bare TiN(100) slab, reaction Ru(dmbd)(CO)3 → Ru(CO)3* + dmbd* (Ru(dmbd)(CO)3 = tricarbonyl(2,3-dimethylbutadiene)ruthenium) at a full inhibitor layer of trimethoxy(propyl)silane (bound by Si(nPr)(OMe)3 → SiC5H13O2* + CH3O*; 1.7 per nm²), less one molecule per cell,, 1.78 nm² cell by r2SCAN+rVV10 (remark: an unconfirmed saddle) -> shortest of the 4 reacting Ru–C distances at the transition state 2.24 Å, reacting ruthenium–carbon distance at the transition state, longest of 4 3.56 Å, transition-state Ru–N distance (reacting atoms) 2.44 Å, transition-state C–Ti distance (reacting atoms) 3.04 Å
missing O atom near the interface of amorphous SiO₂ with amorphous InGaZnO₄, 3.3 Å into the amorphous InGaZnO4 from interface 1, at a site bonded to 1 Ga + 1 In + 2 Zn by hybrid DFT (HSE06) (remark: one site in one model; includes a wider rearrangement of the stack; not converged with the cell's size; a lower structure may be missing; this method missed its lab check) -> U_eff (q = +1) -0.43 eV
indium zinc oxide (amorphous, 1 In per 3 Zn), In atom (bonded to 6 O; 3.82 Å from the defect) at an O vacancy (charge +2; the missing O was bonded to 1 In and 4 Zn; nearest metals Zn at 2.0 Å, Zn at 2.0 Å, In at 2.3 Å, Zn at 2.8 Å and Zn at 2.9 Å) by DFT (r2SCAN) (remark: not checked against measurements; a learned potential made the glass; without the cell's charged background, about 0.2 eV higher per unit of positive charge; with the core hole its sign may differ) -> In 1s XPS binding energy shift (initial-state approximation) referenced to the mean of all In sites in the defect-free film 0.16 eV, initial-state contribution to the In 1s binding energy shift, referenced to the same atom with no defect present 0.38 eV
the reaction COOH* → CO2* + H* on Si-terminated Mo5Si3(110) by RPBE//rev-vdW-DF2 (remark: not checked against measurements) -> energy change of the surface reaction, each species adsorbed on its own -0.17 eV
cyclo[C(CHCH3)CHCHCHCH] adsorbed on Ru/Si-terminated CsCl-type RuSi(110) by optB88-vdW//rev-vdW-DF2 (remark: the same calculation in rev-vdW-DF2 missed its lab check) -> adsorption energy, with more negative values meaning stronger binding -1.61 eV, ΔEf [CH₄(g)/H₂(g) reference] 6.61 eV
Au-for-N substitution in a suspended h-BN monolayer by rev-vdW-DF2 (remark: the conduction band edge is a weakly bound state; such values missed their lab check) -> Ec − ε(+/2+) 5.85 eV, donor ionization energy (0/+) 3.67 eV
clean m-ZrO₂(001), surface O atom (bonded to 4 Zr; 2.0 Å below the surface's top heavy atom; one of 4 alike) by PBEsol ΔSCF on r2SCAN+rVV10 geometries (remark: its lab check passed, but had no case like this; the surface is metastable, as it has a lower form) -> O 1s CEBE (vs. vacuum, calibrated to one measured line) 536.10 eV, O 1s chemical shift referenced to the substrate's own O 1s line 0.28 eV
pair of neutral Ir atoms in vacuum, lowest electronic state found by scalar-relativistic r2SCAN -> energy of the next electron configuration found above the lowest at 1.1 Å separation 0.19 eV, energy of the next electron configuration found above the lowest at 1.2 Å separation 0.26 eV, energy of the next electron configuration found above the lowest at 1.3 Å separation 0.71 eV, energy of the next electron configuration found above the lowest at 1.5 Å separation 0.85 eV, energy of the next electron configuration found above the lowest at 1.6 Å separation 0.40 eV, energy of the next electron configuration found above the lowest at 1.8 Å separation 0.02 eV
LiNbO3 (space group R3c), LiNbO3-type structure, in shear on (01-12) along [01-1-1], other stresses relaxed by RPBE (remark: not checked against measurements; the functionals may not fail in the same way) -> engineering shear strain at peak shear stress 8.4 %
the gas-phase dissociation Hguan → CH3CHNC(N(CH3)2)NHCH(CH3)2 + CH3, parent molecule: N,N'-diisopropyl-N'',N''-dimethylguanidine by B2GP-PLYP-D3(BJ)//ωB97X-D3(BJ) (remark: not checked against measurements) -> BDE at 0 K 3.19 eV
cobalt silicide CoSi₂ (space group Fm-3m, No. 225), Mg_Co by DFT (PBEsol) (remark: not checked against measurements) -> ΔEf relative to the most stable Mg site (Co-rich limit set by E_f = 0 for a native defect) 1.60 eV, ΔEf relative to the most stable Mg site (Si-rich limit set by E_f = 0 for a native defect) 0.64 eV, relative formation energy of Mg (most stable site = 0) at chemical potentials midway between the two limits 1.06 eV
the reaction WOF4* + H* → WOF3* + HF* on Si-terminated tetragonal WSi2(112) by harmonic transition-state theory on r2SCAN+rVV10//rev-vdW-DF2 (remark: the same calculation in rev-vdW-DF2 missed its lab check on barriers) -> log10 of the site-normalized forward rate constant in s⁻¹ at unit coverages, 200 °C -3.3, log10 of the site-normalized forward rate constant in s⁻¹ at unit coverages, 300 °C -0.5, log10 of the site-normalized forward rate constant in s⁻¹ at unit coverages, 400 °C 1.5, lg(k_rev/s⁻¹) at 300 °C, site-normalised, unit coverages -4.7
indium zinc oxide (amorphous, 5 In per 1 Zn), O atom (of a hydroxyl; neighbours In at 2.10 Å (which has 4 O), In at 2.29 Å (6 O), In at 2.38 Å (6 O); H at 1.002 Å; 1.0 Å from the defect) at interstitial H (charge +1; as a hydroxyl; nearest metals In at 2.5 Å, In at 2.7 Å, In at 2.8 Å, In at 2.8 Å and In at 2.9 Å) by LAK on r2SCAN geometries (remark: such values missed their lab check; a learned potential made the glass; the sign means little, as η is near 1) -> ¹⁷O quadrupole coupling C_Q (eQV_zz/h) -4.59 MHz, EFG tensor asymmetry 0.88
InGaZnO₄ in a low-density amorphous state at 5.53 g/cm³, O atom (neighbours In at 2.11 Å (which has 6 O), In at 2.16 Å (6 O), In at 2.17 Å (6 O), In at 2.21 Å (6 O)), defect-free, quenched sample 6 by HSE06 ΔSCF on r2SCAN geometries (remark: not checked against measurements; a learned potential made the glass) -> O 1s binding energy relative to the average for oxygen in the defect-free film -0.11 eV
HfO₂:Ti (37.5 cat%) in the monoclinic P21/c phase, stress-free, one quasi-random Hf20Ti12O64 cell by hybrid DFT (HSE06) (remark: not checked against measurements) -> mean optical dielectric constant 4.80
CHF₂* → CF₂* + H* on Ir(211) by harmonic transition-state theory on rev-vdW-DF2 (remark: this method missed its lab check on barriers; the saddle is mainly another motion than the bond's breaking) -> log10 of the forward rate coefficient in s⁻¹ at 200 °C 10.4, log10 of the forward rate coefficient in s⁻¹ at 300 °C 10.7, log10 of the forward rate coefficient in s⁻¹ at 400 °C 11.0, lg(k_rev/s⁻¹) at 300 °C, site-normalised, unit coverages 3.3
wurtzite-structure (B4) CoO(0001) with 5.7 bridging OH per nm², standing in for the native oxide of cobalt, inhibitor layer of (dimethylamino)trimethylsilane (bound by SiMe3(NMe2) + H* → SiC3H9* + C2H7N), 1.40 nm² cell by rev-vdW-DF2//r2SCAN+rVV10 (remark: r2SCAN+rVV10 missed its lab check on layers' densities and losses; this layer may not form; this method nearly closes the oxide's gap) -> mean reaction energy of the molecules added between 0 and 0.7 per nm² -0.76 eV, mean reaction energy of the molecules added between 0.7 and 1.4 per nm² -0.70 eV, mean reaction energy of the molecules added between 1.4 and 2.1 per nm² -0.90 eV, mean reaction energy of the molecules added between 2.1 and 2.8 per nm² -1.05 eV, mean reaction energy of the molecules added between 2.8 and 3.6 per nm² 1.23 eV
reaction Mo(CH2CHCH2)Cp(CO)2* → MoCp(CO)2* + CH2CHCH2* on Mo(110) precovered with 4.6 H per nm², 1.75 nm² cell by harmonic transition-state theory on optB88-vdW//rev-vdW-DF2 (remark: the same calculation in rev-vdW-DF2 missed its lab check on clean surfaces' barriers; a bond is so stretched that an adsorbate may be little more than its pieces; an adsorbed state may be short-lived; only an estimate, as no saddle converged; may be too fast, as any rise to the separated fragments isn't counted) -> log10 of the forward rate coefficient in s⁻¹ at 200 °C 11.4, log10 of the forward rate coefficient in s⁻¹ at 300 °C 11.6, log10 of the forward rate coefficient in s⁻¹ at 400 °C 11.8
Ni at the Ru(0001)/TiN(111) coincidence interface with Ti-terminated TiN, one solute atom per 1.01 nm², matched at 16:13 surface cells, rotated by 13.9°, TiN strained by 0.3% and 0.3% by RPBE (remark: the same calculation in r2SCAN missed its lab check; an idealized interface, with no sites tried inside the TiN; the conductor would break within itself first) -> Rice-Wang embrittlement energy per solute atom, signed negative for embrittlers and positive for cohesion enhancers, solute ending up on the TiN fracture surface 0.11 eV
beta-Si₃N₄, Nb_Si, net spin 0 μB at charge +1 and 1 μB at charge 0 by DFT (r2SCAN) (remark: such values missed their lab check) -> Franck–Condon relaxation energy in charge state +1 after a vertical transition from charge state 0 0.69 eV, Huang-Rhys parameter for charge state +1, from the relaxed geometry of charge state 0 11, effective phonon frequency ħΩ for charge state +1 in the +1/0 configuration coordinate diagram 51 meV, Franck–Condon relaxation energy in charge state 0 after a vertical transition from charge state +1 0.68 eV, Huang-Rhys parameter for charge state 0, from the relaxed geometry of charge state +1 11, effective phonon frequency ħΩ for charge state 0 in the +1/0 configuration coordinate diagram 49 meV
methyl-functionalized amorphous SiO₂ (model of SiOCH) with 2.8 Si-CH₃/nm² and 1.4 OH/nm², reaction O-H* + Ta(NtBu)(NMe2)3 → O-Ta(NHtBu)(NMe2)3* (Ta(NtBu)(NMe2)3 = (tert-butylimido)tris(dimethylamido)tantalum), 1.45 nm² cell by r2SCAN+rVV10 (remark: this method missed its lab check on barriers; one patch of a glass that a learned potential made; the slab may have a lower form) -> activation barrier relative to the adsorbed state 0.29 eV, transition-state energy relative to the separated reactants -0.80 eV
ZrO₂ in the monoclinic P21/c phase with cation-site fractions of 12.5% La and 6.25% Si and a compensating O-site vacancy fraction of 3.12%, stress-free, one quasi-random Zr26La4Si2O62 cell by r2SCAN+rVV10 -> Bader charge of La (average) 2.15 e, Bader charge of Zr (average) 2.67 e, Bader charge of Si (average) 3.30 e, Bader charge of O (average) -1.37 e
chlorine-covered 2×1 silicon (001) surface, band of the Si-Cl stretch of Cl bonded to Si (one mode per cell) at the reacting site before the step H(g) + Cl* → HCl(g) (at a surface Si atom), 2.4 nm² cell by r2SCAN+rVV10 -> ω_harm 549 cm⁻¹
gaseous NF3, name: nitrogen trifluoride by ωB97M-V//ωB97X-D3(BJ) (remark: not checked against measurements; spin-contaminated) -> VDE of the anion (substantial bond elongation) 3.44 eV